{"formula": "H_O (one H on an O site) in amorphous InGaZnO₄", "case": "q = -1, H–Zn = 1.69 Å, H–In = 1.83 Å, nearest O at 2.58 Å from H", "xc": "r²SCAN", "remark": "a learned potential made the glass; this method's wavenumbers just missed their lab check", "highest-frequency H vibrational mode (harmonic) [1/cm]": 1494, "Bader charge of H [e]": -0.46}